Cu2CdSnSeTe3 (Cm) / HSE12s / theoretical smallest valence-to-conduction band gap at the same k-point 0.721 eV
RbIBr (Cm) / HISS / theoretical smallest valence-to-conduction band gap at the same k-point 2.179 eV
InAl5P3Sb3 (P3m1), +1.6% isotropic strain within the (0001) plane / DFT-HSE06 / theoretical smallest valence-to-conduction band gap at the same k-point 0.270 eV
wurtzite MgTe (P63mc), uniaxial [11-20] strain of -3% / r2SCAN+D3(BJ) / theoretical smallest valence-to-conduction band gap at the same k-point 3.091 eV [observed: unstrained MgTe (β, wurtzite, P63mc): band gap = 3.49 eV (direct)]
Pb4CdSe2Te3 (R3m), fixed Hg4CdSe2Te3 cell / SG4 / theoretical smallest valence-to-conduction band gap at the same k-point 0.507 eV
C10H10Br2N2Pd (C2/m), -3% biaxial strain in the (100) plane, other dimensions held / r2SCAN+rVV10 / theoretical smallest valence-to-conduction band gap at the same k-point 2.342 eV
C20H18 (C2), at 3 GPa / DFT (LDA) / theoretical smallest valence-to-conduction band gap at the same k-point 2.929 eV
In2Si2O7 (P21/c), on the lattice of Y2Si2O7 / vdW-DF-cx / theoretical smallest valence-to-conduction band gap at the same k-point 2.014 eV